Crystal & Symmetry & Case & Theory & Remark & Result \\
\hline
3C-carborundum & - & pair made of a substitutional Ge impurity at the Si site and the Si vacancy (Ge$_\text{Si}$–V$_\text{Si}$), at the energy minimum of the migration path & DFT-PBEsol & a rival form or path lies close; not checked against measurements & Ω$_{rel}$ for q = -1 with E$_{F}$ at the valence-band maximum 5.0 Å^3; relaxation volume of the defect with charge -1, electron chemical potential at the CBM 5.6 Å^3 \\
carbon & Fd$\bar{3}$m, no. 227 & pair made of a substitutional S impurity and the H interstitial (S$_\text{C}$–H$_\text{i}$), most stable configuration of each charge state & DFT (r2SCAN) & - & Ω$_{rel}$ for q = +1 with E$_{F}$ at the valence-band maximum 10.2 Å^3; relaxation volume of the defect with charge +1, electron chemical potential at the CBM 11.0 Å^3; dE_f/dε_∥ ((001) biaxial strain, tension positive, charge state +1, E$_{F}$ = E$_{VBM}$) -513 meV/%; dE_f/dε for uniaxial stress ∥ [110] (ε > 0 in tension, q = +1, E$_{F}$ = E$_{VBM}$, min. over orientations) -299 meV/%; upper limit over orientations of the formation energy vs. tensile strain slope, uniaxial stress along [110], charge +1, Fermi energy at the valence band edge -207 meV/% \\
cubic yttrium(III) oxide & - & substitutional vanadium impurity at the Y site, most stable configuration of each charge state & hybrid DFT (HSE06) & not checked against measurements & Ω$_{rel}$ for q = +1 with E$_{F}$ at the valence-band maximum -14.3 Å^3; relaxation volume of the defect with charge +1, electron chemical potential at the CBM -9.7 Å^3 \\
sinoite (disilicon dinitride oxide) & - & Ni interstitial (Ni$_\text{i}$), at the energy minimum of the migration path & hybrid DFT (HSE06) & a rival form or path lies close; not checked against measurements & relaxation volume ΔV$_{rel}$ of the 0 charge state -0.5 Å^3 \\
germanium & - & pair made of a substitutional In impurity and a substitutional S impurity (In$_\text{Ge}$–S$_\text{Ge}$), most stable configuration of each charge state & DD-r2SCAN & - & Ω$_{rel}$ for q = -1 with E$_{F}$ at the valence-band maximum 13.1 Å^3; relaxation volume of the defect with charge -1, electron chemical potential at the CBM 5.3 Å^3; minimum dE_f/dε over defect orientations for biaxial tensile strain in the (001) plane, q = -1, E$_{F}$ at the VBM -98 meV/%; (dE_f/dε_∥)_max over orientations, (001) biaxial strain, tension positive, q = -1, E$_{F}$ = E$_{VBM}$ -38 meV/%; dE_f/dε for uniaxial stress ∥ [110] (ε > 0 in tension, q = -1, E$_{F}$ = E$_{VBM}$, min. over orientations) -99 meV/%; upper limit over orientations of the formation energy vs. tensile strain slope, uniaxial stress along [110], charge -1, Fermi energy at the valence band edge 3 meV/% \\
θ-tantalum mononitride & - & substitutional Ni impurity at the Ta site (Ni$_\text{Ta}$) & DFT (r2SCAN) & not checked against measurements & relaxation volume -2.5 Å^3; biaxial strain coefficient of the formation energy, (001) plane, tensile strain positive 16 meV/%; strain derivative of the defect formation energy under uniaxial tension along [100] 6 meV/% \\
bcc elemental iron & Im$\bar{3}$m, no. 229 & substitutional Re impurity (Re$_\text{Fe}$) & DFT-PBEsol & the same calculation in RPBE missed its lab check & relaxation volume 5.2 Å^3; biaxial strain coefficient of the formation energy, (110) plane, tensile strain positive -91 meV/%; strain derivative of the defect formation energy under uniaxial tension along [100] -22 meV/% \\
ferroelectric orthorhombic hafnium dioxide & - & pair made of a substitutional C impurity at the O site and a substitutional La impurity at the Hf site (C$_\text{O}$–La$_\text{Hf}$), most stable configuration of each charge state & DFT (r2SCAN) & not checked against measurements & Ω$_{rel}$ for q = +1 with E$_{F}$ at the valence-band maximum 16.7 Å^3; relaxation volume of the defect with charge +1, electron chemical potential at the CBM 18.4 Å^3; dE_f/dε_∥ ((001) biaxial strain, tension positive, charge state +1, E$_{F}$ = E$_{VBM}$) -421 meV/%; dE^f/dε under [100] uniaxial tension, charge state +1, E$_{F}$ = E$_{V}$ -259 meV/% \\
alpha-quartz silicon dioxide & - & pair made of a substitutional Ga impurity at the Si site and the H interstitial (Ga$_\text{Si}$–H$_\text{i}$), most stable configuration of each charge state & HSEsol & not checked against measurements & relaxation volume ΔV$_{rel}$ of the 0 charge state 10.5 Å^3; dE_f/dε for biaxial strain in the (001) plane, tension positive, q = 0 -47 meV/%; rate of change of the formation energy with uniaxial-stress tensile strain along [100], q = 0, lowest value over orientations -41 meV/%; dE_f/dε for uniaxial stress ∥ [100] (ε > 0 in tension, q = 0, max. over orientations) -1 meV/% \\
cubic boron monoarsenide & - & pair made of antisite As on the B sublattice and the B vacancy (As$_\text{B}$–V$_\text{B}$), most stable configuration of each charge state & hybrid DFT (HSE06) & not checked against measurements & Ω$_{rel}$ for q = -1 with E$_{F}$ at the valence-band maximum 12.3 Å^3; relaxation volume of the defect with charge -1, electron chemical potential at the CBM 13.4 Å^3; minimum dE_f/dε over defect orientations for biaxial tensile strain in the (001) plane, q = -1, E$_{F}$ at the VBM -177 meV/%; (dE_f/dε_∥)_max over orientations, (001) biaxial strain, tension positive, q = -1, E$_{F}$ = E$_{VBM}$ -156 meV/%; dE_f/dε for uniaxial stress ∥ [110] (ε > 0 in tension, q = -1, E$_{F}$ = E$_{VBM}$, min. over orientations) -115 meV/%; upper limit over orientations of the formation energy vs. tensile strain slope, uniaxial stress along [110], charge -1, Fermi energy at the valence band edge -59 meV/% \\
rhombohedral perovskite lanthanum aluminum oxide & - & pair made of a substitutional F impurity at the O site and a substitutional N impurity at the O site (F$_\text{O}$–N$_\text{O}$), most stable configuration of each charge state & DFT (r2SCAN) & rough, as the host's stress is far from linear; not checked against measurements & relaxation volume ΔV$_{rel}$ of the 0 charge state 3.1 Å^3; dE_f/dε for biaxial strain in the (001) plane, tension positive, q = 0 -55 meV/%; rate of change of the formation energy with uniaxial-stress tensile strain along [100], q = 0, lowest value over orientations -37 meV/%; dE_f/dε for uniaxial stress ∥ [100] (ε > 0 in tension, q = 0, max. over orientations) 30 meV/% \\
rutile SnO2 & P42/mnm & Ga on Sn's site next to Sb on Sn's site, in its lowest form at each charge & hybrid DFT (HSE06) & not checked against measurements & relaxation volume ΔV$_{rel}$ of the 0 charge state -7.3 Å^3; dE_f/dε for biaxial strain in the (001) plane, tension positive, q = 0 85 meV/%; dE_f/dε (uniaxial stress ∥ [100], tensile ε > 0, q = 0) 18 meV/% \\
β-trisilicon tetranitride & P6$_{3}$/m, no. 176 & pair made of a substitutional Al impurity at the Si site and a substitutional Al impurity at the Si site (Al$_\text{Si}$–Al$_\text{Si}$), most stable configuration of each charge state & DD-r2SCAN & not checked against measurements & Ω$_{rel}$ for q = -1 with E$_{F}$ at the valence-band maximum 9.4 Å^3; relaxation volume of the defect with charge -1, electron chemical potential at the CBM 7.2 Å^3 \\
elemental silver & Fm$\bar{3}$m, no. 225 & Zn_Ag at the (111) CTB & r2SCAN (VASP) & - & relaxation volume far from the fault -8.4 Å^3 \\
monoclinic zirconium oxide & P2$_{1}$/c, no. 14 & pair made of a substitutional Al impurity at the Zr site and a substitutional N impurity at the O site (Al$_\text{Zr}$–N$_\text{O}$), most stable configuration of each charge state & hybrid DFT (HSE06) & not checked against measurements & Ω$_{rel}$ for q = +3 with E$_{F}$ at the valence-band maximum 2.3 Å^3; relaxation volume of the defect with charge +3, electron chemical potential at the CBM 0.6 Å^3 \\
indium(III) phosphide & - & pair made of a substitutional C impurity at the P site and the P vacancy (C$_\text{P}$–V$_\text{P}$), most stable configuration of each charge state & hybrid DFT (HSE06) & - & Ω$_{rel}$ for q = +2 with E$_{F}$ at the valence-band maximum 3.0 Å^3; relaxation volume of the defect with charge +2, electron chemical potential at the CBM 31.4 Å^3; minimum dE_f/dε over defect orientations for biaxial tensile strain in the (001) plane, q = +2, E$_{F}$ at the VBM -31 meV/%; (dE_f/dε_∥)_max over orientations, (001) biaxial strain, tension positive, q = +2, E$_{F}$ = E$_{VBM}$ -3 meV/%; dE_f/dε for uniaxial stress ∥ [110] (ε > 0 in tension, q = +2, E$_{F}$ = E$_{VBM}$, min. over orientations) -28 meV/%; upper limit over orientations of the formation energy vs. tensile strain slope, uniaxial stress along [110], charge +2, Fermi energy at the valence band edge -1 meV/% \\